Computed values

According to DFT-PBE, an ultrathin sheet of Ga₆Se₅S (remark: doubtful) has an ionisation energy of 5.86 eV.